r²SCAN on HSE06 geometries run on wurtzite AlN, Ge on the Al site complexed with Ti on the Al site, charge +1, spin 1/2, about Cs symmetry, nucleus: Ti with 4 N at 1.95 to 2.11 Å, part of the defect and with the most spin (remark: transition-metal guests' couplings missed their lab check; the orbital term is left out, and may be large; in a test radical the isotropic part was over 25% off the all-electron value) finished: ⁴⁷Ti anisotropic hyperfine coupling b (A∥ = a + 2b) = 14.2 MHz
r²SCAN run on O vacancy near the HfO₂-on-Si(001) interface after F addition to the defect, d = 6.5 Å from interface 1 (upper Si(001)/a-HfO₂ interface) into amorphous HfO₂ (remark: one site in one model; a lower structure may be missing; not checked against measurements) finished: Eb,F (positive if bound) w.r.t. interstitial F 6.0 Å into amorphous HfO₂ at EF = EV(Si) = 2.25 eV, fluorine binding energy relative to the interstitial 6.0 Å inside amorphous HfO₂, with the Fermi level at the middle of the Si band gap (positive if bound) = 2.25 eV
PBEsol ΔSCF on r²SCAN+rVV10 geometries run on (2×2) adatom and rest-atom reconstruction of bare Si(111), surface Si atom (bonded to 3 Si, and to C of the adsorbate; 0.2 Å above the adsorbate-free surface's top heavy atom) beside reacted GaMe3 (split into C2H6Ga (on Si) and CH3 (on Si)), adsorbate coverage of 0.65 per nm² (remark: its lab check passed, but had no case like this; the real surface's full reconstruction is left out; other products may be lower) finished: EB(Si 2p3/2) (adsorbate-free surface E_vac = 0, calibrated to one experimental line) = 104.71 eV, Si 2p3/2 binding energy shift relative to the substrate peak = 0.48 eV
r²SCAN+rVV10//rev-vdW-DF2 run on CH₃CH(CH₂)CH₃-precovered (3.1 nm⁻²), Al-terminated RuAl(100) with adsorbed Ru(CO)₅, surface cell area 1.61 nm² (remark: the same calculation in rev-vdW-DF2 missed its lab check on clean surfaces) finished: adsorption energy (negative values indicate binding) = -1.90 eV, adsorption energy difference from the bare surface (positive if weaker) = 0.40 eV
GGA-PBEsol run on β-Si3N4(0001) with 6.0 NH2 and 6.0 NH per nm², band of the symmetric N-H stretch of weakly hydrogen-bonded NH2 bonded to Hf and Si (the lower in wavenumber of 2 such; one mode per cell) at the reacting site after the step N-HfCl2(NH2)* + NH3 → N-HfCl(NH2)2* + HCl (earlier: HfCl4 binds at N-H and loses Cl as HCl, then NH3 replaces the grafted group's Cl with NH2, releasing HCl), 1.5 nm² cell (remark: such values missed their lab check in r2SCAN+rVV10; the product may have lower forms) finished: ω_harm = 3261 cm^-1
GGA-PBEsol run on perovskite BaTiO3 with 2 Na for Ba and 2 Ta for Ti in 8 formula units, one quasi-random cell, stress-free, space group Cm, pseudocubic axes a ≤ b ≤ c, single domain at 0 K and fixed strain (remark: the same calculation in r2SCAN+rVV10 missed its lab check; seems to include a switch that may be irreversible; the cell is polar, so this may be a frozen ferroelectric's response) finished: ΔD/(ε0 ΔE) along b between E = ±1 MV/cm = 204, induced dipole moment per unit volume along b at 1 MV/cm (dielectrically stiffer sense) = 6.29 μC/cm², energy-storage density W at E = 1 MV/cm (E ∥ b, stiffer polarity) = 2.97 J/cm³, b-axis polarisation at 1 MV/cm relative to zero field (softer sense) = 29.74 μC/cm², stored energy density U under an electric field of 1 MV/cm in the more polarizable sense along b = 6.91 J/cm³
rev-vdW-DF2//r²SCAN+rVV10 run on fluorinated α-Al2O3(1-102), with 8.2 terminal F and 8.2 bridging F per nm², etch step *AlF3 + *O + HF(g) + HF(g) → *AlF3-F + *O-H + HF(g), where F is shared with Al (HF splitting its H-F bond over AlF3 and O, with a second HF as the proton's relay), 1.22 nm² surface cell (remark: not checked against measurements; the surface is metastable, as it has a lower form) finished: reaction energy ΔE = E(separated products) − E(separated reactants) = -1.25 eV
DD-PBE0 on HSE06 geometries run on ferroelectric orthorhombic HfO₂, N on the O site complexed with Ta on the Hf site, charge +1, spin 1/2, on the O site with 3 Hf at a mean 2.10 Å, about C1 symmetry, nucleus: O with 1 Ta at 2.14 Å and 3 Hf at 2.16 to 2.28 Å, 2.63 Å from the atom with the most spin (remark: the electron may be partly the host's own) finished: isotropic hyperfine parameter a for ¹⁷O = -17.4 MHz, A_dip(¹⁷O) (A∥ = A_iso + 2A_dip) = -7.41 MHz, ¹⁷O quadrupolar coupling constant CQ = -2.60 MHz, net unpaired spin inside the atomic Voronoi polyhedron = 0.043 electrons
r²SCAN run on HfZrO₄ (Pc), La on the Zr site complexed with Sc on the Hf site, atomically ordered alloy, global-minimum geometry for each charge state q (remark: the pair may not be bound; not checked against measurements) finished: charge-state -2 relaxation volume, Fermi level pinned to the valence band edge = 14.7 Å^3, V_rel (q = -2, EF = CBM) = 10.5 Å^3, gradient of formation energy against tensile biaxial strain, (001) plane, charge -2, p-type limit (EF at VBM) = -242 meV/%, first derivative of the defect formation energy with respect to tensile strain, [100] uniaxial stress, q = -2, Fermi level pinned at the top of the valence band = -22 meV/%
HSE06 ΔSCF on r²SCAN geometries run on monoclinic Ga₂O₃, Al on the Ga site complexed with Ge on the Ga site, charge +1, on the Ga site with 6 O at 1.94 to 2.07 Å and the Ga site with 4 O at 1.84 to 1.87 Å, atom: O with 1 Ge at 1.77 Å, 1 Al at 1.96 Å and 1 Ga at 2.03 Å, 1.8 Å from the defect (remark: such values missed their lab check) finished: O 1s core-level shift relative to the same site in the perfect crystal = 1.10 eV, O 1s BE shift referenced to the mean over O sites in the pristine host = 0.87 eV
r²SCAN + Landauer transport run on bcc Mo Σ13(510)[001] symmetric tilt GB with Mg solute, on Mo sites, solute coverage 3.95 atoms/nm² (remark: this method missed its lab check on pure metals' clean boundaries; may not be converged) finished: change in specific resistance relative to the clean grain boundary = 0.413 fΩ m², areal resistance = 1.00 fΩ m², average reflection probability R = 55.3 %, G/A (Landauer) = 0.5527 ×10¹⁵ S/m²
r²SCAN run on Pd₂Al₃ (P-3m1), D5₁₃, shear plane (10-11), shear direction [-12-10], other five stress components held at zero (remark: the indices depend on the axes' setting, which may be turned 180° about c from the usual one; past the first instability in r2SCAN) finished: minimum acoustic wave modulus ρv_min² (24.5% shear strain) = -12.9 GPa
r²SCAN run on amorphous In-Ga-Zn-O (In:Ga:Zn = 2:1:1), In atom (bonded to 5 O at 2.05 to 2.20 Å), quenched, defect-free, sample ID 8 (remark: such values missed their lab check, which had only other elements; a learned potential made the glass; the sign means little, as η is near 1) finished: C_Q(¹¹⁵In) = -284 MHz, EFG asymmetry parameter η = 1
LAK on r²SCAN geometries run on amorphous indium zinc oxide with an atomic In:Zn ratio of 5:1, In atom (bonded to 5 O; 3.31 Å from the defect) at an O vacancy holding one H (charge +1; as H on metal; the missing O was bonded to 2 In and 1 Zn; nearest metals Zn at 1.9 Å, In at 2.2 Å, In at 2.5 Å, Zn at 3.2 Å and In at 3.2 Å) (remark: such values missed their lab check, which had only other elements; a learned potential made the glass; the sign means little, as η is near 1) finished: C_Q(¹¹⁵In) = 169 MHz
HSE06-D3(BJ)//r²SCAN+rVV10 run on low-cristobalite SiO₂(101) carrying 4.9 single (Q³) SiOH groups per 100 Å², reaction O-SiH3* + HCOOH → O-SiH2(O2CH)* + H2 (co-reactant's ligand exchange; following O-H* + SiH3(NiPr2) → O-SiH3* + HNiPr2; the grafted Si is bonded to one O of the surface), 1.63 nm² supercell (remark: not checked against measurements) finished: adsorption energy E_ads of the reactant (negative = exothermic) = -0.76 eV, reaction energy after byproduct desorption, relative to the separated reactants = -0.78 eV, final-state energy with the by-product desorbed, referenced to the isolated reactants (best site found) = -1.14 eV, energy of the adsorbed products relative to the separated reactants, prior to desorption = -0.83 eV, desorption energy of the gaseous byproduct = 0.05 eV
ωB97M-V//ωB97X-D3(BJ) run on gaseous MoH4 finished: GS spin multiplicity = 3